First-principles data

Within ωB97M-V//r2SCAN+rVV10, the ligand transfer F* + Hacac → acac* + HF, which hands acac to a top Hf atom (originally bonded to 5 F and 1 O) on amorphous HfO2 with 6.7 F per nm² (1.19 nm² cell) (remark: r2SCAN+rVV10 missed its lab check on barriers; a higher saddle may lie on the way; one patch of a glass that a learned potential made; the barrier may be largely the molecule's release from another site; the product has a lower form; the saddle may be that of another motion; the surface is metastable, as it has a lower form) is found to have a largest cumulative energy rise from any state to a later one on the reaction and desorption pathway of 2.03 eV.
The etch step (*Si)GeH2F + H(g) → *Si• + GeH3F(g) (H• breaking the last Ge-Si back bond, from the Ge side) on H-covered Si(111) with one adatom bound to each topmost Si (periodic slab with a lateral area of 1.15 nm²) was studied in HSE06-D3(BJ)//r2SCAN+rVV10 (remark: this method missed its lab check on barriers; no saddle was found; semilocal DFT tends to lower or remove radicals' barriers), where its max(E_later − E_earlier) over all pairs of states on the reaction pathway, desorption included equals 0.32 eV.
Within rev-vdW-DF2//r2SCAN+rVV10, the etch step (*CH2)(*O)2SiF + HF(g) + H2O(g) → (*CH2)(*O)SiF2 + *OH + H2O(g) (HF breaking the Si-O back bond, with H2O as the proton's relay; CH2 in place of one of the site's O neighbours) on α-cristobalite SiO2 cut along the (101) plane and hydroxylated to 4.9 Q³ Si–OH groups per nm² (periodic slab with a lateral area of 1.63 nm²) (remark: r2SCAN+rVV10 missed its lab check on barriers; a better way to the gas may need less) is found to have a max(E_later − E_earlier) over all pairs of states on the reaction pathway, desorption included of 1.47 eV.
inward diffusion of C at the stepped Ir(211) surface (1.4 C atoms/nm², from its most stable site on the surface to that up to 2.15 Å deep) was studied in r2SCAN+rVV10 on rescaled rev-vdW-DF2 geometries, where its effective barrier for the overall process, ZPE not included equals 1.29 eV.